tetragonal bismuth telluride (BiTe) (P4/mmm, tetragonal) by LDA (remark: doubtful: it includes the strain energy of another functional's geometry) -> energy relative to the rocksalt structure -0.63 meV/atom